Crystal, Symmetry, Case, Method, Remark, Magnetic moment per atom [Bohr magnetons per atom], measured
Gd2IrCo2Ge5, "Ima2, no. 46", -, PBE+U, -, 1.37, -
LaLuNi2O6, Imm2, spins ferromagnetic, DFT-PBEsol, -, 0.06, -
Fe6Ga2C, "P4/mmm, no. 123", -1.2% equibiaxial strain in (100), DFT (LDA), -, 1.11, -
TiCr2NbO8, "Cmmm, no. 65", -, DFT-r2SCAN, -, 0.42, -
Cs5KFe2O5, "Cm, no. 8", -, PBE+U, -, 0.00, -
γ′-Fe4C, "Pm-3m, no. 221", moments aligned ferromagnetically, DFT (LDA), -, 1.58, -
CuZrWO6, P42nm, -, LDA+U, -, 0.11, -
Mn3TeO6, R-3, "+2% biaxial strain in the (0001) plane, other dimensions held", DFT-PBE, not the ground state, 1.50, -
ZnMn2Te3, "P-3m1, no. 164", -, HSEsol, -, 0.00, -
Fe13Ni3, "P4/mmm, no. 123", -, AM05, -, 2.11, -
Li3Cr2Zn3, "P4mm, no. 99", -, DFT (LDA), -, 0.95, -
NiTa2O6, "P-1, no. 2", +2% equibiaxial strain in (001), DFT-PBE, -, 0.22, -
Fe4STe3, Pmm2, "+2% biaxial strain in the (100) plane, other dimensions held", BLYP, doubtful: it relaxed to a cell whose proportions differ from the given one's by over 8%, 1.42, -
L10 NiFe, P4/mmm, -, DFT-PBE, -, 1.65, "Fe0.5Ni0.5 (alloy, Fm-3m): saturation moment per atom = 1.56 μB (single crystal, 300 K, disordered, volume magnetization)"
CdFeSe2, "Cm, no. 8", shear strain of +1.5% between the [001] and [010] directions, DFT-PBEsol, -, 0.00, -
CaMn2SbBi, "P3m1, no. 156", -, DFT-PBE, -, 0.00, -
WRe3Se5Te3, P3m1, -, DFT-r2SCAN, -, 0.23, -
CdNiTiTe4, -, "sheet, +0.5% biaxial strain in its plane", WC, -, 0.00, -
BaCrO2, "P4/mmm, no. 123", -3% equibiaxial strain in (001), PBE+U, -, 0.00, -
MnNiAg2, "P4/mmm, no. 123", -, r2SCAN+rVV10, -, 1.14, -
FePtNi6, "Pmm2, no. 25", -, DFT-PBEsol, -, 0.85, -
Cs2LiGdCl6 double perovskite, -, -, PBE+U, -, 0.70, -
Mo3Ni2P, "Fd-3m, no. 227", -, DFT-PBE, -, 0.00, -
Cr3Mn3Zn2C2, "P-4m2, no. 115", -, r2SCAN+rVV10, -, 1.58, -